Computed values

Q: What does r²SCAN give for W2CuAl5 (P4/mmm)?
A: The mean imaginary part of the interband dielectric function from 800 to 2500 nm is 8.7.

Task: estimate the r2SCAN+rVV10 result for MgSb2 (#71).
Answer: mean atomic volume 25.9 Å³/atom

Task: estimate the r²SCAN result for Rh2TlLi3O6 (#12).
Answer: formation energy from the elements -1.36 eV/atom

Task: estimate the r²SCAN result for Ga2MgBa (#11).
Answer: unscreened Drude plasma frequency ħω_p 2.65 eV, unscreened plasma energy (minimum over polarisation directions) 1.33 eV, first (lowest) plasmon energy 10.37 eV, solar energy absorption of an opaque layer 48 %, visible transmittance T_vis at a film thickness of 10 nm 28 % and width of the hyperbolic region 0.00 eV

Task: estimate the r2SCAN+U result for MnMg2O3 (#71).
Answer: elastic constant C11 308 GPa, elastic constant C12 106 GPa, elastic constant C13 67.0 GPa, elastic constant C22 276 GPa, elastic constant C23 111 GPa and elastic constant C33 321 GPa

Task: estimate the r2SCAN+rVV10 result for CsPuGeSe4 (P-1).
Answer: formation energy from the elements -1.25 eV/atom

Q: What does r²SCAN give for Ga3Ir4Ti (#51)?
A: The mean imaginary part of the interband dielectric function from 800 to 2500 nm is 31.

Q: What does r2SCAN+rVV10 give for Ag2RbBrCl2 (#11)?
A: The electron effective mass along a direction 12° from [10−1] is 0.46 m0 and the effective mass of electrons in the plane perpendicular to that direction is 0.53 m0.

Task: estimate the r2SCAN+rVV10 result for (C4H4N2)(C2I2F4) (#2).
Answer: elastic constant C45 3.9 GPa, elastic constant C46 -7.8 GPa and elastic constant C56 -5.8 GPa

Task: estimate the r²SCAN result for Ga3AuAg4Ba2 (#115).
Answer: width of the hyperbolic region 0.00 eV and mean imaginary part of the interband dielectric function from 800 to 2500 nm 40

Task: estimate the r²SCAN result for AlIn2Ca4 (#166).
Answer: real part of the dielectric function at 633 nm -6.1 and imaginary permittivity ε″ at 633 nm 17

Q: What does r2SCAN+rVV10 give for BiPbRbBr6 (#163)?
A: The barycentre of the filled part of the Bi 6s band referenced to the valence band edge Ev is -9.26 eV, the 6p orbital population per Bi atom (occupied states) is 2.0, the 4p orbital population per Br atom (occupied states) is 5.4 and the barycentre of the filled part of the Br 4p band referenced to the valence band edge Ev is -1.35 eV.

Task: estimate the r2SCAN+rVV10 result for HgK3Cs3Cl8 (#166).
Answer: size of the K NMR quadrupolar coupling CQ 1.99 MHz and highest zero-field quadrupole resonance frequency of the K nuclei 1.02 MHz

Q: What does HSE06 give for MnN (#2)?
A: The theoretical Eg (direct) is 1.88 eV.

Task: estimate the r²SCAN result for PdRe3 (#194).
Answer: Re-5d N(EF) per eV per Re atom 0.36 and Pd-4d N(EF) per eV per Pd atom 0.099

Q: What does r2SCAN+U shifted to the HSE06 gap give for Cs2WF6 (P-3m1)?
A: The refractive index perpendicular to the c axis at 589 nm is 1.62 and the refractive index n in the crystallographic c direction at λ = 589 nm is 1.59.